First-principles data

- β-zirconium monosilicide, Mn incorporated on the Zr sublattice, 1/12 substitution: hybrid DFT (HSE06) substitutional energy 2.51 eV
- AlNi$_5$ (P$\bar{6}$2m): hybrid DFT (HSE06) net spin moment 0.53 μ_B/atom